Simulation summary

Q: What does binary-encounter-Bethe (BEB) theory on Hartree-Fock orbitals with an ωB97M-V threshold give for gaseous SiMe2(NH2)2 (name: diaminodimethylsilane) (remark: not checked against measurements)?
A: The total electron-impact ionization cross section Q_ion(70 eV) is 14.0 Å², the total electron-impact ionization cross section Q_ion(100 eV) is 13.6 Å², the total electron-impact ionization cross section Q_ion(200 eV) is 10.8 Å², the total electron-impact ionization cross section Q_ion(500 eV) is 6.30 Å² and the total electron-impact ionization cross section Q_ion(1000 eV) is 3.81 Å².

Q: What does binary-encounter-Bethe (BEB) theory on Hartree-Fock orbitals with an ωB97M-V threshold give for gaseous RuBr(CO)3 (name: bromotricarbonylruthenium) (remark: not checked against measurements; Hartree-Fock's electronic state may differ from DFT's)?
A: The total electron-impact ionization cross section Q_ion(70 eV) is 16.2 Å², the total electron-impact ionization cross section Q_ion(100 eV) is 16.1 Å², the total electron-impact ionization cross section Q_ion(200 eV) is 13.3 Å², the total electron-impact ionization cross section Q_ion(500 eV) is 8.12 Å² and the total electron-impact ionization cross section Q_ion(1000 eV) is 5.01 Å².

Task: estimate the binary-encounter-Bethe (BEB) theory on Hartree-Fock orbitals with an ωB97M-V threshold result for gaseous Ti(NCO)(OMe)3 (name: (isocyanato)trimethoxotitanium) (remark: not checked against measurements; Hartree-Fock's electronic state may differ from DFT's).
Answer: total electron-impact ionization cross section Q_ion(70 eV) 19.1 Å², total electron-impact ionization cross section Q_ion(100 eV) 19.4 Å², total electron-impact ionization cross section Q_ion(200 eV) 16.4 Å², total electron-impact ionization cross section Q_ion(500 eV) 10.1 Å² and total electron-impact ionization cross section Q_ion(1000 eV) 6.25 Å²

Task: estimate the binary-encounter-Bethe (BEB) theory on Hartree-Fock orbitals with an ωB97M-V threshold result for gaseous ReH3 (name: rhenium trihydride) (remark: not checked against measurements; Hartree-Fock's electronic state may differ from DFT's; a ground state's spin is unsure).
Answer: total electron-impact ionization cross section Q_ion(70 eV) 6.67 Å², total electron-impact ionization cross section Q_ion(100 eV) 6.35 Å², total electron-impact ionization cross section Q_ion(200 eV) 4.93 Å², total electron-impact ionization cross section Q_ion(500 eV) 2.87 Å² and total electron-impact ionization cross section Q_ion(1000 eV) 1.74 Å²

Q: What does binary-encounter-Bethe (BEB) theory on Hartree-Fock orbitals with an ωB97M-V threshold give for gaseous SbCl2 (name: antimony dichloride) (remark: not checked against measurements)?
A: The total electron-impact ionization cross section Q_ion(70 eV) is 10.5 Å², the total electron-impact ionization cross section Q_ion(100 eV) is 9.90 Å², the total electron-impact ionization cross section Q_ion(200 eV) is 7.43 Å², the total electron-impact ionization cross section Q_ion(500 eV) is 4.16 Å² and the total electron-impact ionization cross section Q_ion(1000 eV) is 2.47 Å².

Task: estimate the binary-encounter-Bethe (BEB) theory on Hartree-Fock orbitals with an ωB97M-V threshold result for gaseous PMe2(NHtBu) (name: (tert-butylamino)dimethylphosphine) (remark: not checked against measurements).
Answer: total electron-impact ionization cross section Q_ion(70 eV) 22.0 Å², total electron-impact ionization cross section Q_ion(100 eV) 21.4 Å², total electron-impact ionization cross section Q_ion(200 eV) 16.8 Å², total electron-impact ionization cross section Q_ion(500 eV) 9.78 Å² and total electron-impact ionization cross section Q_ion(1000 eV) 5.90 Å²

Task: estimate the binary-encounter-Bethe (BEB) theory on Hartree-Fock orbitals with an ωB97M-V threshold result for gaseous Ni(CO)3 (name: tricarbonylnickel) (remark: not checked against measurements; its ionization threshold is unsure; Hartree-Fock's electronic state may differ from DFT's).
Answer: total electron-impact ionization cross section Q_ion(70 eV) 10.3 Å², total electron-impact ionization cross section Q_ion(100 eV) 10.9 Å², total electron-impact ionization cross section Q_ion(200 eV) 10.0 Å², total electron-impact ionization cross section Q_ion(500 eV) 6.73 Å² and total electron-impact ionization cross section Q_ion(1000 eV) 4.34 Å²

Q: What does binary-encounter-Bethe (BEB) theory on Hartree-Fock orbitals with an ωB97M-V threshold give for gaseous ZnEt(nPr) (name: ethyl(propyl)zinc) (remark: not checked against measurements)?
A: The total electron-impact ionization cross section Q_ion(70 eV) is 16.7 Å², the total electron-impact ionization cross section Q_ion(100 eV) is 16.4 Å², the total electron-impact ionization cross section Q_ion(200 eV) is 13.2 Å², the total electron-impact ionization cross section Q_ion(500 eV) is 8.04 Å² and the total electron-impact ionization cross section Q_ion(1000 eV) is 4.99 Å².

Task: estimate the binary-encounter-Bethe (BEB) theory on Hartree-Fock orbitals with an ωB97M-V threshold result for gaseous TeH(tBu) (name: (tert-butyl)hydridotellurium) (remark: not checked against measurements).
Answer: total electron-impact ionization cross section Q_ion(70 eV) 16.2 Å², total electron-impact ionization cross section Q_ion(100 eV) 15.4 Å², total electron-impact ionization cross section Q_ion(200 eV) 11.7 Å², total electron-impact ionization cross section Q_ion(500 eV) 6.69 Å² and total electron-impact ionization cross section Q_ion(1000 eV) 4.00 Å²

Q: What does binary-encounter-Bethe (BEB) theory on Hartree-Fock orbitals with an ωB97M-V threshold give for gaseous hmds (name: bis(trimethylsilyl)aminyl radical) (remark: not checked against measurements)?
A: The total electron-impact ionization cross section Q_ion(70 eV) is 24.9 Å², the total electron-impact ionization cross section Q_ion(100 eV) is 24.1 Å², the total electron-impact ionization cross section Q_ion(200 eV) is 18.9 Å², the total electron-impact ionization cross section Q_ion(500 eV) is 10.9 Å² and the total electron-impact ionization cross section Q_ion(1000 eV) is 6.59 Å².

Q: What does binary-encounter-Bethe (BEB) theory on Hartree-Fock orbitals with an ωB97M-V threshold give for gaseous Se(OH)(OEt) (name: ethoxo(hydroxo)selenium) (remark: not checked against measurements)?
A: The total electron-impact ionization cross section Q_ion(70 eV) is 12.0 Å², the total electron-impact ionization cross section Q_ion(100 eV) is 11.9 Å², the total electron-impact ionization cross section Q_ion(200 eV) is 9.64 Å², the total electron-impact ionization cross section Q_ion(500 eV) is 5.76 Å² and the total electron-impact ionization cross section Q_ion(1000 eV) is 3.51 Å².

Task: estimate the binary-encounter-Bethe (BEB) theory on Hartree-Fock orbitals with an ωB97M-V threshold result for gaseous [CuCl]2 (name: copper monochloride dimer) (remark: not checked against measurements; Hartree-Fock's electronic state may differ from DFT's).
Answer: total electron-impact ionization cross section Q_ion(70 eV) 10.8 Å², total electron-impact ionization cross section Q_ion(100 eV) 11.3 Å², total electron-impact ionization cross section Q_ion(200 eV) 10.3 Å², total electron-impact ionization cross section Q_ion(500 eV) 7.06 Å² and total electron-impact ionization cross section Q_ion(1000 eV) 4.62 Å²

Q: What does binary-encounter-Bethe (BEB) theory on Hartree-Fock orbitals with an ωB97M-V threshold give for gaseous BiI3 (name: bismuth triiodide) (remark: not checked against measurements)?
A: The total electron-impact ionization cross section Q_ion(70 eV) is 19.7 Å², the total electron-impact ionization cross section Q_ion(100 eV) is 17.8 Å², the total electron-impact ionization cross section Q_ion(200 eV) is 12.7 Å², the total electron-impact ionization cross section Q_ion(500 eV) is 6.88 Å² and the total electron-impact ionization cross section Q_ion(1000 eV) is 4.03 Å².

Task: estimate the binary-encounter-Bethe (BEB) theory on Hartree-Fock orbitals with an ωB97M-V threshold result for gaseous CoMe(CO) (name: carbonyl(methyl)cobalt) (remark: not checked against measurements; Hartree-Fock's electronic state may differ from DFT's).
Answer: total electron-impact ionization cross section Q_ion(70 eV) 8.34 Å², total electron-impact ionization cross section Q_ion(100 eV) 8.42 Å², total electron-impact ionization cross section Q_ion(200 eV) 7.22 Å², total electron-impact ionization cross section Q_ion(500 eV) 4.60 Å² and total electron-impact ionization cross section Q_ion(1000 eV) 2.90 Å²

Q: What does binary-encounter-Bethe (BEB) theory on Hartree-Fock orbitals with an ωB97M-V threshold give for gaseous toluene (remark: not checked against measurements)?
A: The total electron-impact ionization cross section Q_ion(70 eV) is 15.4 Å², the total electron-impact ionization cross section Q_ion(100 eV) is 15.0 Å², the total electron-impact ionization cross section Q_ion(200 eV) is 11.8 Å², the total electron-impact ionization cross section Q_ion(500 eV) is 6.93 Å² and the total electron-impact ionization cross section Q_ion(1000 eV) is 4.19 Å².

Q: What does binary-encounter-Bethe (BEB) theory on Hartree-Fock orbitals with an ωB97M-V threshold give for gaseous PbH3 (name: lead trihydride) (remark: not checked against measurements; too low, as an outer core shell is left out)?
A: The total electron-impact ionization cross section Q_ion(70 eV) is 5.72 Å², the total electron-impact ionization cross section Q_ion(100 eV) is 5.14 Å², the total electron-impact ionization cross section Q_ion(200 eV) is 3.63 Å², the total electron-impact ionization cross section Q_ion(500 eV) is 1.95 Å² and the total electron-impact ionization cross section Q_ion(1000 eV) is 1.14 Å².

Q: What does binary-encounter-Bethe (BEB) theory on Hartree-Fock orbitals with an ωB97M-V threshold give for gaseous ZnO (name: zinc monoxide) (remark: not checked against measurements; its ionization threshold is unsure; spin-contaminated)?
A: The total electron-impact ionization cross section Q_ion(70 eV) is 4.28 Å², the total electron-impact ionization cross section Q_ion(100 eV) is 4.34 Å², the total electron-impact ionization cross section Q_ion(200 eV) is 3.84 Å², the total electron-impact ionization cross section Q_ion(500 eV) is 2.61 Å² and the total electron-impact ionization cross section Q_ion(1000 eV) is 1.71 Å².

Task: estimate the binary-encounter-Bethe (BEB) theory on Hartree-Fock orbitals with an ωB97M-V threshold result for gaseous CuCl(N2) (name: chloro(dinitrogen)copper) (remark: not checked against measurements; Hartree-Fock's electronic state may differ from DFT's).
Answer: total electron-impact ionization cross section Q_ion(70 eV) 8.68 Å², total electron-impact ionization cross section Q_ion(100 eV) 8.81 Å², total electron-impact ionization cross section Q_ion(200 eV) 7.65 Å², total electron-impact ionization cross section Q_ion(500 eV) 4.99 Å² and total electron-impact ionization cross section Q_ion(1000 eV) 3.20 Å²

Task: estimate the binary-encounter-Bethe (BEB) theory on Hartree-Fock orbitals with an ωB97M-V threshold result for gaseous RhF(CO)2 (name: dicarbonylfluororhodium) (remark: not checked against measurements; Hartree-Fock's electronic state may differ from DFT's).
Answer: total electron-impact ionization cross section Q_ion(70 eV) 10.2 Å², total electron-impact ionization cross section Q_ion(100 eV) 10.7 Å², total electron-impact ionization cross section Q_ion(200 eV) 9.41 Å², total electron-impact ionization cross section Q_ion(500 eV) 6.03 Å² and total electron-impact ionization cross section Q_ion(1000 eV) 3.79 Å²

Task: estimate the binary-encounter-Bethe (BEB) theory on Hartree-Fock orbitals with an ωB97M-V threshold result for gaseous CrO(OH) (name: hydroxooxochromium) (remark: not checked against measurements; its ionization threshold is unsure; Hartree-Fock's electronic state may differ from DFT's).
Answer: total electron-impact ionization cross section Q_ion(70 eV) 5.96 Å², total electron-impact ionization cross section Q_ion(100 eV) 6.21 Å², total electron-impact ionization cross section Q_ion(200 eV) 5.54 Å², total electron-impact ionization cross section Q_ion(500 eV) 3.60 Å² and total electron-impact ionization cross section Q_ion(1000 eV) 2.28 Å²

Task: estimate the binary-encounter-Bethe (BEB) theory on Hartree-Fock orbitals with an ωB97M-V threshold result for gaseous AgCl(N2) (name: chloro(dinitrogen)silver) (remark: not checked against measurements; Hartree-Fock's electronic state may differ from DFT's).
Answer: total electron-impact ionization cross section Q_ion(70 eV) 11.0 Å², total electron-impact ionization cross section Q_ion(100 eV) 10.9 Å², total electron-impact ionization cross section Q_ion(200 eV) 8.98 Å², total electron-impact ionization cross section Q_ion(500 eV) 5.49 Å² and total electron-impact ionization cross section Q_ion(1000 eV) 3.40 Å²

Task: estimate the binary-encounter-Bethe (BEB) theory on Hartree-Fock orbitals with an ωB97M-V threshold result for gaseous ZnCl(dmp) (name: chloro(3-dimethylaminopropyl)zinc) (remark: not checked against measurements).
Answer: total electron-impact ionization cross section Q_ion(70 eV) 20.5 Å², total electron-impact ionization cross section Q_ion(100 eV) 20.1 Å², total electron-impact ionization cross section Q_ion(200 eV) 16.4 Å², total electron-impact ionization cross section Q_ion(500 eV) 9.94 Å² and total electron-impact ionization cross section Q_ion(1000 eV) 6.15 Å²

Q: What does binary-encounter-Bethe (BEB) theory on Hartree-Fock orbitals with an ωB97M-V threshold give for gaseous HfCl3(NEtMe) (name: trichloro(ethylmethylamido)hafnium) (remark: not checked against measurements; Hartree-Fock's electronic state may differ from DFT's)?
A: The total electron-impact ionization cross section Q_ion(70 eV) is 22.2 Å², the total electron-impact ionization cross section Q_ion(100 eV) is 21.6 Å², the total electron-impact ionization cross section Q_ion(200 eV) is 17.1 Å², the total electron-impact ionization cross section Q_ion(500 eV) is 10.0 Å² and the total electron-impact ionization cross section Q_ion(1000 eV) is 6.06 Å².

Q: What does binary-encounter-Bethe (BEB) theory on Hartree-Fock orbitals with an ωB97M-V threshold give for gaseous CF3CO (name: trifluoroacetyl radical) (remark: not checked against measurements)?
A: The total electron-impact ionization cross section Q_ion(70 eV) is 6.04 Å², the total electron-impact ionization cross section Q_ion(100 eV) is 6.60 Å², the total electron-impact ionization cross section Q_ion(200 eV) is 6.15 Å², the total electron-impact ionization cross section Q_ion(500 eV) is 4.11 Å² and the total electron-impact ionization cross section Q_ion(1000 eV) is 2.63 Å².